Calculated properties

Calculations on the (010) surface of Cu2CdSiSeS3 (Cm) (ending in Cu over S, from the bulk band edges) with hybrid DFT (HSE06) yield a CBM depth below vacuum of 4.18 eV.
With r2SCAN+rVV10, we obtain for the (100) surface of barium monotelluride (BaTe) (Pm-3m) (outermost layer a half layer of Te, subsurface Ba, from the bulk band edges) a CBM depth below vacuum of 4.67 eV. In the lab, BaTe (cubic, Fm-3m) shows an electron affinity of 1.43 eV (298 K).
With hybrid DFT (HSE06), we obtain for ordered SrTe0.75S0.25(10-1) surface (P2/c) (outermost layer Sr, subsurface Sr2Te3S, from the bulk band edges) a CBM depth below vacuum of 2.33 eV.
With DFT (r2SCAN), we obtain for MgCd2S3(100) surface (Cmc21) (outermost layer CdS, subsurface MgS, from the bulk band edges) a CBM depth below vacuum of 4.26 eV.
Calculations on the (101) surface of Ba2GeSb4S10 (P42/mbc) (ending in half a plane of Ba over half a plane of S, half a plane of Ba and SbS, from the bulk band edges) with r2SCAN+rVV10 yield a CBM depth below vacuum of 3.36 eV.
With hybrid DFT (HSE06), we obtain for the (100) surface of trigallium heptachloride (Ga3Cl7) (Pna21) (outermost layer a half layer of Cl, subsurface Cl, from the bulk band edges) a CBM depth below vacuum of 2.67 eV.
Calculations on Pr4N2Te3(011) surface (Pnma) (outermost layer Te, subsurface Pr, from the bulk band edges) with r2SCAN+rVV10 (remark: 4f levels left out) yield a CBM depth below vacuum of 3.73 eV.
With DFT (r2SCAN), we obtain for the (210) surface of potassium difluorophosphate (KPO2F2) (Pnma) (outermost layer F, subsurface OF, from the bulk band edges) a CBM depth below vacuum of 1.46 eV.
With hybrid DFT (HSE06), we obtain for C13H10CdFNO5(001) surface (P-1) (outermost layer H, subsurface CHF, 2 C and 2 C, from the bulk band edges) a CBM depth below vacuum of 2.31 eV.
Calculations on Sr2TmTaO6(010) surface (P21/c) (outermost layer O, subsurface O and SrO, from the bulk band edges) with hybrid DFT (HSE06) (remark: 4f levels left out) yield a CBM depth below vacuum of 1.75 eV.
With hybrid DFT (HSE06), we obtain for ZnNi4O5(101) surface (C2/m) (outermost layer ZnNi4O5, subsurface ZnNi4O5, from the bulk band edges) a CBM depth below vacuum of 1.74 eV.
With hybrid DFT (HSE06), we obtain for the (011) surface of C3H9AsN6O4 (P-1) (ending in H over H2O2, from the bulk band edges) a CBM depth below vacuum of 1.28 eV.